compound & functional & Ir–H distance in the product (broken bond) [Å] & MBO of the broken Ir–H bond in the product & length of the newly formed Ir–Si bond in the product [Å] & Mayer bond order (MBO) of the newly formed Ir–Si bond in the product & length of the newly formed Si–H bond in the product [Å] & Mayer bond order (MBO) of the newly formed Si–H bond in the product \\
\hline
the gas-phase insertion IrH(CO)4 + SiF2 → Ir(SiHF2)(CO)4 & ωB97X-D3(BJ) & 3.32 & 0.02 & 2.39 & 0.80 & 1.48 & 0.93 \\